According to r2SCAN+rVV10, a-Si–Zn–O (24.5 at.% Si, 13.2 at.% Zn and 62.3 at.% O) (remark: a learned potential made the glass) has a ρ of 3.028 g cm⁻³, an E of 63.579 GPa, a mean cationic coordination number ⟨CN⟩ of 3.982, an average nearest-neighbor bond length of 1.743 Å and a per-atom formation energy of -2.585 eV atom⁻¹.